First-principles data

- YAG (Y3Al5O12) (Ia-3d), Pb on Al's site, on the 16a site with 6 O neighbours at a mean 1.92 Å: r²SCAN with HSE06 band edges (remark: such peaks were too low in GaN; this method missed its lab check on levels) emission peak energy for radiative hole capture in charge state -1 2.46 eV
- InAl3P4 (P-43m), interstitial Au, an ordered alloy: r²SCAN with HSE06 band edges (remark: a lower state may be missing; such peaks were too low in GaN) emission peak energy for radiative hole capture in charge state 0 1.32 eV
- monoclinic As2Se3 (P21/c), Ag on As's site, on the 4e site with 3 Se neighbours at a mean 2.42 Å: r²SCAN+rVV10 with HSE06 band edges (remark: a charge may not be stable; such peaks were too low in GaN) emission peak energy for radiative hole capture in charge state -1 0.52 eV
- ordered In₀.₂₅Al₀.₇₅As (P4̄3m, cubic), Ir_Al, ordered phase of the alloy: r²SCAN with HSE06 band edges (remark: such peaks were too low in GaN) emission peak energy for radiative electron capture in charge state +1 1.25 eV
- zircon-type O₄SiZr, Niᵢ: r²SCAN with HSE06 band edges (remark: a lower state may be missing; such peaks were too low in GaN) emission peak energy for radiative hole capture in charge state +1 2.02 eV
- C-type O₃Sc₂, Rh_Sc, site 8a, first coordination shell 6 × O, average site–O distance 2.12 Å: r²SCAN with HSE06 band edges (remark: such peaks were too low in GaN) emission peak energy for radiative electron capture in charge state +1 3.15 eV
- inverse spinel O₄SnZn₂ (P4₁22, tetragonal), Ta_Zn, site 4a, first coordination shell 6 × O, average site–O distance 2.13 Å: r²SCAN with HSE06 band edges + a polaron self-interaction correction (remark: a lower state may be missing; an unsure finite-size correction; such peaks were too low in GaN) emission peak energy for radiative hole capture in charge state +2 1.85 eV
- tetragonal O₃PbTi, Ir_Pb: r²SCAN with HSE06 band edges (remark: such peaks were too low in GaN) emission peak energy for radiative electron capture in charge state 0 0.97 eV
- ordered Ga₀.₇₅Al₀.₂₅P (P4̄3m, cubic), F_P, ordered phase of the alloy: r²SCAN with HSE06 band edges (remark: such peaks were too low in GaN) emission peak energy for radiative electron capture in charge state +2 0.94 eV
- HfSiO4 (I41/amd), Pb on Hf's site: r²SCAN with HSE06 band edges (remark: may be too deep; a charge may not be stable; such peaks were too low in GaN) emission peak energy for radiative hole capture in charge state -2 2.73 eV
- hexagonal GeO₂, Pb_Ge: r²SCAN with HSE06 band edges (remark: such peaks were too low in GaN) emission peak energy for radiative hole capture in charge state -2 2.81 eV
- luzonite-type Ga₀.₇₅Al₀.₂₅As, Ptᵢ, ordered phase of the alloy: r²SCAN with HSE06 band edges (remark: a lower state may be missing; such peaks were too low in GaN) emission peak energy for radiative electron capture in charge state +1 1.24 eV
- zinc blende CdTe (F4̄3m, cubic), Hf_Cd: r²SCAN+rVV10 with HSE06 band edges + a polaron self-interaction correction (remark: such peaks were too low in GaN) emission peak energy for radiative hole capture in charge state +1 1.02 eV
- ordered AlSb₀.₅As₀.₅ (P4̄m2, tetragonal), Wᵢ, ordered phase of the alloy: r²SCAN+rVV10 with HSE06 band edges (remark: a lower state may be missing; such peaks were too low in GaN) emission peak energy for radiative hole capture in charge state 0 0.80 eV
- ordered Mg₀.₅Zn₀.₅Se (P4̄m2, tetragonal), Ti_Mg, ordered phase of the alloy: r²SCAN+rVV10 with HSE06 band edges (remark: such peaks were too low in GaN; this method missed its lab check on levels) emission peak energy for radiative hole capture in charge state 0 1.53 eV
- Bi₃SbTe₆ (R3̄m, rhombohedral), Siᵢ, ordered phase of the alloy: r²SCAN+rVV10 with HSE06 band edges (remark: a lower state may be missing; such peaks were too low in GaN; this method missed its lab check on levels) emission peak energy for radiative hole capture in charge state +3 0.27 eV